When Al4Zn2Zr3 [C2/m, No. 12] is calculated with r²SCAN, the second-order elastic constant C44 is 97.5 GPa, the second-order elastic constant C55 is 66.1 GPa, the second-order elastic constant C66 is 94.3 GPa, the second-order elastic constant C15 is -8.6 GPa, the second-order elastic constant C25 is 8.2 GPa and the second-order elastic constant C35 is -20.5 GPa.
We ran r²SCAN on Ag2CaZn4 [I4/mmm, No. 139] and found that its absorption cross section per particle volume (C_abs/V) for a small sphere immersed in water, 400 to 700 nm is 16 μm²/μm³ and its absorption cross section per particle volume (C_abs/V) for a small sphere immersed in water, 700 to 1350 nm is 4.3 μm²/μm³.
When Mn2VGa [Fm-3m] is calculated with r²SCAN (remark: metallic, and in good metals electrons carry most of the heat), the bulk-to-shear modulus ratio is 1.54, the longitudinal sound velocity is 5.28 km s⁻¹, the shear-wave speed cs is 3.12 km s⁻¹, the Debye-averaged speed of sound is 3.45 km s⁻¹, the Debye temperature θD is 428 K and the minimum lattice thermal conductivity κ_min is 1.1 W m⁻¹ K⁻¹.
When Ba2Bi [I4/mmm, No. 139] is calculated with r²SCAN+rVV10, the interband contribution to ε2 at 3 eV is 9.3 and the interband contribution to ε2 at 5 eV is 6.3.